Simulation summary

Zr2B (space group Cmcm) by r2SCAN → R at λ = 450 nm 43 %, R at λ = 550 nm 49 %, R at λ = 633 nm 54 %, R at λ = 650 nm 54 %
SrCaNi2P2 (space group P-3m1) by r2SCAN → R at λ = 450 nm 43 %, R at λ = 550 nm 48 %, R at λ = 633 nm 52 %, R at λ = 650 nm 54 %
ScHf2Zn2 (space group Cmcm) by r2SCAN → R at λ = 450 nm 54 %, R at λ = 550 nm 54 %, R at λ = 633 nm 54 %, R at λ = 650 nm 54 %
Sr3Sn4 (space group Cmcm) by r2SCAN → R at λ = 450 nm 52 %, R at λ = 550 nm 50 %, R at λ = 633 nm 54 %, R at λ = 650 nm 53 %
Sc2AuAl (space group P4/mmm) by r2SCAN → R at λ = 450 nm 47 %, R at λ = 550 nm 52 %, R at λ = 633 nm 57 %, R at λ = 650 nm 57 %
LaAu2Al4Ge (space group P4/nmm) by r2SCAN → R at λ = 450 nm 50 %, R at λ = 550 nm 49 %, R at λ = 633 nm 47 %, R at λ = 650 nm 47 %
Ti5VC3 (space group C2/m) by r2SCAN → R at λ = 450 nm 46 %, R at λ = 550 nm 46 %, R at λ = 633 nm 46 %, R at λ = 650 nm 46 %
Sr3Ta2O2N4 (space group I4/mmm) by r2SCAN → R at λ = 450 nm 28 %, R at λ = 550 nm 23 %, R at λ = 633 nm 23 %, R at λ = 650 nm 23 %
MgNi3In2 (space group Cmmm) by r2SCAN → R at λ = 450 nm 35 %, R at λ = 550 nm 40 %, R at λ = 633 nm 45 %, R at λ = 650 nm 47 %
La2Pt4Ge3Bi (space group P-4m2) by r2SCAN → R at λ = 450 nm 41 %, R at λ = 550 nm 45 %, R at λ = 633 nm 51 %, R at λ = 650 nm 52 %
AgNi2S3 (space group P-3m1) by r2SCAN → R at λ = 450 nm 50 %, R at λ = 550 nm 46 %, R at λ = 633 nm 52 %, R at λ = 650 nm 52 %
Zr3PdGa3 (space group C2/m) by r2SCAN → R at λ = 450 nm 42 %, R at λ = 550 nm 46 %, R at λ = 633 nm 50 %, R at λ = 650 nm 51 %
NiPt5 (space group P4/mmm) by r2SCAN → R at λ = 450 nm 68 %, R at λ = 550 nm 72 %, R at λ = 633 nm 75 %, R at λ = 650 nm 75 %
Sc3Pt4In4 (space group Immm) by r2SCAN → R at λ = 450 nm 47 %, R at λ = 550 nm 57 %, R at λ = 633 nm 61 %, R at λ = 650 nm 62 %
Cu3Ga (space group Pm-3m) by r2SCAN → R at λ = 450 nm 65 %, R at λ = 550 nm 67 %, R at λ = 633 nm 65 %, R at λ = 650 nm 66 %
TiTa2Nb2B6 (space group Cmmm) by r2SCAN → R at λ = 450 nm 45 %, R at λ = 550 nm 49 %, R at λ = 633 nm 53 %, R at λ = 650 nm 54 %